{"compound": "aqueous species Co(C2H7O7P2)(H2O)4²⁺", "system": "octahedral, singlet, ligand bound by 2 phosphoryl O, protonated at alcohol O and phosphoryl O ×3; ligand, in any protonation state: 1-hydroxyethane-1,1-diphosphonate", "method": "ωB97M-V/SMD//B3LYP-D4 with no outer waters", "min. WBO(Co–O_phosphoryl)": 0.36, "highest Wiberg index of the Co–O(phosphoryl) bonds to the ligand": 0.42, "Co–Ow Wiberg bond index (min)": 0.32, "max Wiberg BO for Co–aqua bonds": 0.36}